Simulation summary

formula & space group & theory & PBEsol (∂P/∂T)_V at 300 K [MPa/K] \\
\hline
Ni2TiAl & Fm-3m & PBEsol & 5.88 \\
AlAu$_{2}$Ti & No. 225 & PBEsol & 6.60 \\